Computed values

Crystal; Symmetry; Functional; Result
B1 O3 Pu1; P2₁/m; r²SCAN+U; "average QTAIM atomic volume of Pu 17.8 Å^3; average QTAIM atomic volume of B 1.6 Å^3; average QTAIM atomic volume of O 13.9 Å^3"
Ag2 Cu2 La3; C2/m; r²SCAN; "average QTAIM atomic volume of La 25.5 Å^3; average QTAIM atomic volume of Cu 20.3 Å^3; average QTAIM atomic volume of Ag 30.5 Å^3"
Cu1 Pt2 Sn4; R3̄m; r²SCAN; "average QTAIM atomic volume of Pt 23.8 Å^3; average QTAIM atomic volume of Cu 14.4 Å^3; average QTAIM atomic volume of Sn 21.1 Å^3"
Au2 Ca3 Sr2; C2/m; r²SCAN; "average QTAIM atomic volume of Sr 27.6 Å^3; average QTAIM atomic volume of Ca 26.0 Å^3; average QTAIM atomic volume of Au 54.9 Å^3"